First-principles data

Task: estimate the transition-state theory on optB88-vdW//r2SCAN+rVV10 result for the reaction O-H* + MoCl5 → O-MoCl4* + HCl at a full inhibitor layer of benzenethiol (bound by PhSH + OH* → C6H5S* + H2O; 2.7 per nm²) on a-Al2O3 (7.2 OH/nm²) (1.11 nm² supercell, gas pressure 10 Pa) (remark: not checked against measurements; from a constrained structure, not a true saddle; one patch of a glass that a learned potential made; the separated products may be too high; the slab has a lower form; with estimated vibrations).
Answer: log10(r_net / s⁻¹) per site at 250 °C, competing reactions neglected -3.3, log10(r_net / s⁻¹) per site at 400 °C, competing reactions neglected -2.3 and log10(r_net / s⁻¹) per site at 550 °C, competing reactions neglected -2.3

Task: estimate the transition-state theory on HSE06-D3(BJ)//r2SCAN+rVV10 result for the reaction [C7H17NO2Si]H* + MoO2Cl2 → [C7H17NO2Si]MoO2Cl* + HCl at a full inhibitor layer of (3-aminopropyl)triethoxysilane (bound by APTES + H* → SiC7H18NO2* + C2H6O; 1.4 per nm²), less one molecule per cell, on a-SiO2 (4.1 OH/nm²) (1.45 nm² supercell, gas pressure 10 Pa) (remark: not checked against measurements; one patch of a glass that a learned potential made; the slab has a lower form; with estimated vibrations).
Answer: log10(r_net / s⁻¹) per site at 250 °C, competing reactions neglected -1.3, log10(r_net / s⁻¹) per site at 400 °C, competing reactions neglected -1.0 and log10(r_net / s⁻¹) per site at 550 °C, competing reactions neglected -0.8

Q: What does transition-state theory on rev-vdW-DF2//r2SCAN+rVV10 give for the reaction MoOF4 → MoOF3* + F* on amorphous Si3N4 with 4.3 NH2 and 4.3 NH per nm² (1.16 nm² cell, gas at 10 Pa) (remark: this method missed its lab check on sticking probabilities; an electron probably moves on adsorption; its edge-sharing tetrahedra may be unusually reactive; one patch of a glass that a learned potential made; other bonds change too; the product can fall back, so it assumes a further step that takes 1 s; the slab has a lower form; with estimated vibrations)?
A: The log10(r_net / s⁻¹) per site at 150 °C, competing reactions neglected is 0.2, the log10(r_net / s⁻¹) per site at 250 °C, competing reactions neglected is 1.4, the log10(r_net / s⁻¹) per site at 350 °C, competing reactions neglected is 1.0 and the log10(r_net / s⁻¹) per site at 450 °C, competing reactions neglected is -0.6.

Task: estimate the transition-state theory on rev-vdW-DF2//r2SCAN+rVV10 result for the reaction RuO4 → RuO4* (between the inhibitors) at a full inhibitor layer of CF3COOH (bound by CF3COOH → C2O2F3* + ½ H2; 6.3 per nm²), less one molecule per cell, on pristine Ru(0001) (1.57 nm² supercell, gas pressure 10 Pa) (remark: not checked against measurements; from a constrained structure, not a true saddle; the inhibitors move aside, over an unknown barrier; the top may be a constrained point on the way into the layer; with estimated vibrations).
Answer: log10(r_net / s⁻¹) per site at 150 °C, competing reactions neglected -11.4, log10(r_net / s⁻¹) per site at 250 °C, competing reactions neglected -9.1 and log10(r_net / s⁻¹) per site at 350 °C, competing reactions neglected -7.5

Task: estimate the transition-state theory on optB88-vdW//r2SCAN+rVV10 result for the reaction [C4H9O3P]H* + HfCp2Me2 → [C4H9O3P]Hf(C5H5)2Me* + CH4 (HfCp2Me2 = bis(cyclopentadienyl)dimethylhafnium) at a full inhibitor layer of butylphosphonic acid (bound by BuPO3H2 → PC4H10O3* + ½ H2; 5.4 per nm²), less one molecule per cell, on pristine W(110) (1.48 nm² supercell, gas pressure 10 Pa) (remark: not checked against measurements; its electronic state is in doubt; the reference layer relaxed to a lower form; with estimated vibrations).
Answer: log10(r_net / s⁻¹) per site at 150 °C, competing reactions neglected -16.2, log10(r_net / s⁻¹) per site at 250 °C, competing reactions neglected -13.8 and log10(r_net / s⁻¹) per site at 350 °C, competing reactions neglected -12.2